First-principles data

quartz (silicon(IV) oxide) [P3_221, no. 154], Zr_Si–F_O, charge 0, spin 1/2, about C1 symmetry, nucleus: O with 2 Si at 1.62 Å, 3.36 Å from the atom with the most spin / HSE06 (remark: this charge is never the stable one) / ¹⁷O principal hyperfine coupling constant (smallest in magnitude): -98.9 MHz / oxygen-17 hyperfine interaction tensor eigenvalue with the middle absolute value: -99.2 MHz / ¹⁷O HFC principal value Aii (greatest in magnitude): -113 MHz / core-polarization contribution to the ¹⁷O isotropic hyperfine coupling constant: 1.62 MHz
monoclinic HfO2 [P21/c], Ta on Hf's site next to Y on Hf's site, charge +1, spin 1/2, about C1 symmetry, nucleus: O with 1 Ta at 1.90 Å, 1 Hf at 2.18 Å and 1 Y at 2.21 Å, 2.88 Å from the atom with the most spin / HSE06 / ¹⁷O principal hyperfine coupling constant (smallest in magnitude): -0.16 MHz / oxygen-17 hyperfine interaction tensor eigenvalue with the middle absolute value: -0.42 MHz / ¹⁷O HFC principal value Aii (greatest in magnitude): -9.96 MHz / core-polarization contribution to the ¹⁷O isotropic hyperfine coupling constant: 2.56 MHz
β-Ga2O3 [C2/m], Mg on Ga's site next to Mg on Ga's site, charge 0, spin 1, on the Ga site with 4 O at a mean 1.84 Å and the Ga site with 6 O at a mean 2.00 Å, about C1 symmetry, nucleus: O with 3 Ga at 1.86 to 2.00 Å, 2.48 Å from the atom with the most spin / HSE06 / ¹⁷O principal hyperfine coupling constant (smallest in magnitude): -5.12 MHz / oxygen-17 hyperfine interaction tensor eigenvalue with the middle absolute value: -5.25 MHz / ¹⁷O HFC principal value Aii (greatest in magnitude): -44.4 MHz / core-polarization contribution to the ¹⁷O isotropic hyperfine coupling constant: 11.1 MHz
monoclinic zirconium(IV) oxide [P2_1/c, no. 14], Ta_Zr–Sr_Zr, charge -2, spin 1/2, about C1 symmetry, nucleus: O with 1 Ta at 1.95 Å, 1 Zr at 1.98 Å and 1 Sr at 2.29 Å, 1.95 Å from the atom with the most spin / HSE06 / ¹⁷O principal hyperfine coupling constant (smallest in magnitude): -1.36 MHz / oxygen-17 hyperfine interaction tensor eigenvalue with the middle absolute value: 2.27 MHz / ¹⁷O HFC principal value Aii (greatest in magnitude): 4.92 MHz / core-polarization contribution to the ¹⁷O isotropic hyperfine coupling constant: -0.74 MHz
periclase (magnesium monoxide), Sc_Mg–Al_Mg, charge +1, spin 1/2, about C2v symmetry, nucleus: O with 5 Mg at 2.03 to 2.12 Å and 1 Sc at 2.20 Å, 2.2 Å from the atom with the most spin, mean of 2 alike / HSE06 / ¹⁷O principal hyperfine coupling constant (smallest in magnitude): -5.13 MHz / oxygen-17 hyperfine interaction tensor eigenvalue with the middle absolute value: -5.33 MHz / ¹⁷O HFC principal value Aii (greatest in magnitude): -19.1 MHz / core-polarization contribution to the ¹⁷O isotropic hyperfine coupling constant: 2.34 MHz
hafnium zirconate [Pc, no. 7], Y_Hf–C_O, polar orthorhombic phase, Hf and Zr in alternate (001) planes, charge 0, spin 1/2, on the O site with 2 Hf and 2 Zr at a mean 2.19 Å, about C1 symmetry, nucleus: O with 2 Zr at 2.03 to 2.17 Å and 1 Hf at 2.11 Å, 2.69 Å from the atom with the most spin / HSE06 (remark: this charge is never the stable one) / ¹⁷O principal hyperfine coupling constant (smallest in magnitude): -6.93 MHz / oxygen-17 hyperfine interaction tensor eigenvalue with the middle absolute value: -7.02 MHz / ¹⁷O HFC principal value Aii (greatest in magnitude): -22.4 MHz / core-polarization contribution to the ¹⁷O isotropic hyperfine coupling constant: 3.90 MHz
alpha-Al2O3 [R-3c], Ga on Al's site next to interstitial O, charge +1, spin 1/2, about C1 symmetry, nucleus: O with 4 Al at 1.85 to 2.05 Å, 2.26 Å from the atom with the most spin / HSE06 / ¹⁷O principal hyperfine coupling constant (smallest in magnitude): -6.53 MHz / oxygen-17 hyperfine interaction tensor eigenvalue with the middle absolute value: -6.75 MHz / ¹⁷O HFC principal value Aii (greatest in magnitude): -66.1 MHz / core-polarization contribution to the ¹⁷O isotropic hyperfine coupling constant: 16.3 MHz